Calculated properties

Be2PCl (I-42d); DFT (r2SCAN); mass density: 2.18 g/cc; energy relative to competing phases: 155 meV/atom; atomisation energy per atom: 3.74 eV atom⁻¹
Fe2OsBe2Si3 (P4/mmm); DFT (r2SCAN); mass density: 8.05 g/cc; atomisation energy per atom: 5.14 eV atom⁻¹; density of states at the Fermi level: 0.137 per eV per atom
SnPt3Cs2Te6 (R-3m, #166); r2SCAN+rVV10; mass density: 7.25 g/cc; atomisation energy per atom: 3.83 eV atom⁻¹
TiPbBa2O6 (Pmc2_1, #26); DFT (r2SCAN); mass density: 7.16 g/cc; energy relative to competing phases: 13 meV/atom; atomisation energy per atom: 5.51 eV atom⁻¹
CaGe2 (P-3m1, #164); DFT (r2SCAN); mass density: 4.46 g/cc; energy relative to competing phases: 26 meV/atom; atomisation energy per atom: 3.82 eV atom⁻¹; density of states at the Fermi level: 0.11 per eV per atom
ScBr3 (R-3c, #167); r2SCAN+rVV10; mass density: 4.19 g/cc; energy relative to competing phases: 72 meV/atom; atomisation energy per atom: 4.05 eV atom⁻¹ [observed: ScBr3 (R-3): density = 3.93 g/cm³, cohesive energy = 3.68 eV per atom (heats of formation)]
FeCa3N3 (P6_3/m, #176); DFT (r2SCAN); mass density: 3.28 g/cc; energy relative to competing phases: -17 meV/atom; atomisation energy per atom: 4.54 eV atom⁻¹
Zr4Hf2KAs3Te6 (C2/m, #12); DFT (r2SCAN); mass density: 6.00 g/cc; energy relative to competing phases: -22 meV/atom; atomisation energy per atom: 4.87 eV atom⁻¹; density of states at the Fermi level: 0.38 per eV per atom
MoN (P-6m2, #187); DFT (r2SCAN); mass density: 9.11 g/cc; energy relative to competing phases: 68 meV/atom; atomisation energy per atom: 5.69 eV atom⁻¹; density of states at the Fermi level: 0.43 per eV per atom [observed: MoN (phase not stated): density = 9180 kg/m³]
Al5Ga2In3Sb8As2 (P1, #1); DFT (r2SCAN); mass density: 4.91 g/cc; energy relative to competing phases: 30 meV/atom; atomisation energy per atom: 3.14 eV atom⁻¹
Bi3DyPbSi3O13 (P2_1, #4); DFT (r2SCAN); mass density: 7.56 g/cc; energy relative to competing phases: 31 meV/atom
BiGa2Sb2 (P3m1, #156), treated as non-magnetic; DFT (r2SCAN); mass density: 6.48 g/cc; atomisation energy per atom: 2.75 eV atom⁻¹; density of states at the Fermi level: 0.163 per eV per atom